Calculated properties

## shorted MFM stack of RuAl(110)/o-Hf0.5Zr0.5O2(001) (Pca21)/RuAl(110), 8 cation planes thick, ordered alloy, CsCl-type RuAl strained to fit the film, abrupt single-domain model, polarization counted from cubic fluorite, with 1/2 F added for each outermost cation at its top interface, polarized toward the top interface, planes counted from the interface that the polarization points away from
r2SCAN+rVV10 results
remark: not checked against measurements
mean cation Bader charge in cation plane 1: 2.50 e
mean cation Bader charge in cation plane 2: 2.67 e
mean cation Bader charge in cation plane 3: 2.67 e
mean cation Bader charge in cation plane 4: 2.67 e
mean cation Bader charge in cation plane 5: 2.67 e
mean cation Bader charge in cation plane 6: 2.67 e

## diamond(100)-(2×1), with one F on each dimer atom, etch step (*C)2(*CF)CF + F(g) → (*C)2CF2 + *CF• (F• breaking the C-C dimer bond), 1.01 nm² cell
HSE06-D3(BJ)//r2SCAN+rVV10 with a CCSD(T) cluster correction results
remark: this method missed its lab check on barriers; semilocal DFT tends to lower or remove radicals' barriers
activation barrier (from the adsorbed state): 3.06 eV
transition-state energy (relative to the separated reactants): 3.08 eV
reverse barrier: 1.45 eV

## a-InZnO (In:Zn = 1:1), O atom (bonded to 1 In and 2 Zn at 1.84 to 2.09 Å), defect-free, melt-quenched sample 5
r2SCAN with semicore states results
remark: such values missed their lab check; a learned potential made the glass
quadrupole coupling C_Q of ¹⁷O: 5.09 MHz

## cubic titanium(III) nitride (Fm-3m), Cr interstitial migration
optB86b-vdW on r2SCAN geometries results
remark: not checked against measurements
migration barrier (in all three dimensions): 0.56 eV
solution energy at the highest saddle (against bulk Cr): 7.95 eV

## zinc blende AlN with Mg on 6.25% of the cation sites and Mo on 2.08% of the cation sites, stress-free, one quasi-random Al44Mg3MoN48 cell
DFT-r2SCAN results
remark: not checked against measurements
energy relative to the wurtzite phase: 40.4 meV per formula unit

## hydroxylated monoclinic HfO2(-111), with 2.3 terminal OH and 2.3 bridging OH per nm², reaction O-H* + SiH(NMe2)3 → O-SiH(NMe2)2* + HNMe2 (first ligand exchange), 1.31 nm² cell
HSE06-D3(BJ)//r2SCAN+rVV10 results
remark: other bonds change too
computed gap of the thin slab with its surface states (after the step, with any gaseous product gone): 4.27 eV
highest occupied level of the slab (after the step, with any gaseous product gone, relative to vacuum): -5.62 eV
lowest unoccupied level of the slab (after the step, with any gaseous product gone, relative to vacuum): -1.35 eV

## tetragonal SrTiO3 (I4/mcm), Cr on Ti's site, charge -1, spin 3/2, about C1 symmetry, nucleus: Cr with 6 O at 1.97 to 1.99 Å, part of the defect and with the most spin
DFT-HSE06 results
remark: transition-metal guests' couplings missed their lab check; some of the distortion may be the host's own; its structure isn't quite that of the measured centre; the orbital term is left out, and may be large
principal ⁵³Cr hyperfine value (smallest in size): 30.4 MHz
principal ⁵³Cr hyperfine value (middle in size): 30.5 MHz
principal ⁵³Cr hyperfine value (largest in size): 30.5 MHz
core-polarization part of the isotropic ⁵³Cr hyperfine coupling: 53.5 MHz

## an O vacancy near the interface of SiO2 on the polar faces of GaN, 3.0 Å into the amorphous SiO2 from interface 1, the Ga face, (0001), of GaN against SiO2, total charge 0, reaction: Si-Si + H2O → Si-OH + H-Si
HISS + transition-state theory with a kT/h prefactor results
remark: one path at one site in one model; may include a change elsewhere in the stack; not checked against measurements
log10 of the zero-point-corrected forward rate per second (at 125 °C): -0.3
log10 of the zero-point-corrected forward rate per second (at 400 °C): 5.3
log10 of the zero-point-corrected reverse rate per second (at 125 °C): -9.8
log10 of the zero-point-corrected reverse rate per second (at 400 °C): -0.3

## cubic tungsten mononitride (Pm-3m), Ar interstitial (Ar_{i}), most stable configuration, Ar on the site of a displaced N atom, 4 W and 9 N neighboring Ar, host N left off lattice positions
DFT-r2SCAN results
vibrational energy ħω of Ar in the fixed host (lowest of three modes): 11 meV
vibrational energy ħω of Ar in the fixed host (middle of three modes): 44 meV
vibrational energy ħω of Ar in the fixed host (highest of three modes): 48 meV

## ferroelectric Pca2_1 ZrO2(001) film sandwiched between Ti-terminated TiN(111) electrodes under short-circuit conditions, 8 cation planes thick, rock-salt TiN strained to fit the film, abrupt single-domain model, polarization counted from cubic fluorite, with 1/2 H added for each outermost cation at its top interface, polarized toward the top interface
RPBE on r2SCAN+rVV10 geometries results
remark: not checked against measurements; includes any change in the interface's reconstruction
energy change from the stoichiometric interface (relative to H2 at 0 K, uncorrected): -0.65 eV per H added

## normal Si–Si bond plus 2 extra H atoms near the interface of SiO2 with Si0.75Ge0.25(001) pseudomorphically strained to Si, depth in Si0.75Ge0.25 = 1.6 Å, relative to interface 1
DFT-r2SCAN results
remark: one site in one model; one charge is only metastable; the defect moves or rebonds away from this site; includes a wider rearrangement of the stack; its depth differs with its charge; the same calculation in HSE06 missed its lab check
transition level above valence band of Si0.75Ge0.25 (+1/0): -0.86 eV

## hexagonal vanadium(III) nitride (P-6m2), solute Fe atoms, chemical-potential range limited by precipitation of the pure elements or by vacancies forming spontaneously, without other compounds as competing phases
RPBE on r2SCAN geometries results
remark: not checked against measurements
equilibrium activation energy of diffusion as an interstitial, from its most stable site (V-rich): 6.64 eV
equilibrium activation energy of diffusion as an interstitial, from its most stable site (N-rich): 8.59 eV

## gas-phase reaction Zn(C5Me5)2 → Zn(C5Me5) + C5Me5
a collision-limit estimate on r2SCAN-D4//PBE0-D3(BJ) results
remark: not checked against measurements
log10 of an upper bound on the high-pressure rate constant in s⁻¹ (200 °C): -4.1
log10 of an upper bound on the high-pressure rate constant in s⁻¹ (300 °C): 0.1
log10 of an upper bound on the high-pressure rate constant in s⁻¹ (400 °C): 3.0

## bare β-Si3N4(0001), etch step PF3(g) → F (on 1 Si) + PF2 (on 1 N and 1 Si) (PF3 breaking its P-F bond), 1.50 nm² cell
HSE06-D3(BJ)//r2SCAN+rVV10 results
remark: the surface is metastable, as it has a lower form
computed gap of the thin slab with its surface states (before the step): 3.77 eV
highest occupied level of the slab (before the step, relative to vacuum): -6.76 eV
lowest unoccupied level of the slab (before the step, relative to vacuum): -2.99 eV
computed gap of the thin slab with its surface states (with the products adsorbed): 3.77 eV

## Ga dangling bond with three N back-bonds and added OH near the SiO2 interface on the polar faces of Al0.25Ga0.75N, 0.6 Å from interface 1 on the Al0.25Ga0.75N side, metal-face Al0.25Ga0.75N(0001) in contact with SiO2
DFT-r2SCAN results
remark: one site in one model; the site was built around H, so may be tight; a lower structure may be missing; the passivant also bonds to other atoms; not checked against measurements
binding energy (positive if bound) relative to a free OH radical (charge 0 before and after): 4.75 eV
binding energy (positive if bound) relative to a free OH radical (Fermi level at the VBM of Al0.25Ga0.75N): 2.38 eV
binding energy (positive if bound) relative to a free OH radical (Fermi level at mid-gap of Al0.25Ga0.75N): 3.83 eV
binding energy (positive if bound) relative to a free OH radical (Fermi level at the CBM of Al0.25Ga0.75N): 4.75 eV

## adsorbate-free Ni(111) surface, ordered monolayer of the sulfonic acid C12H26O3S (R-SO3H → RSO3* + ½ H2, R = dodecyl), molecular coverage 4.81 nm⁻², 1 per periodic cell
optB88-vdW on rev-vdW-DF2 geometries results
remark: not checked against measurements
reaction energy per molecule (from the uncoated surface and the gas, negative if favourable): -2.57 eV